DFT results

compound, symmetry, theory, result
FeLa3Mg, No. 221, PBEsol, formation energy per atom 0.0 eV/atom
PbSrPCl, No. 25, rVV10, absorption edge at α = 10 μm⁻¹ 1.630 eV; optical reflectance for 589 nm light 29.20 %; refractive index at a wavelength of 589 nm 3.061; extinction coefficient k at 589 nm 0.896; refractive index at a wavelength of 193 nm 1.047; extinction coefficient k at 193 nm 1.068
CuTa, No. 221, AM05, optical reflectance for 589 nm light 57.20 %; refractive index at a wavelength of 589 nm 2.957; extinction coefficient k at 589 nm 3.461; refractive index at a wavelength of 193 nm 1.666; extinction coefficient k at 193 nm 2.196
Cu5MnAs, No. 123, SCAN+rVV10, magnetic moment 0.6 μB per atom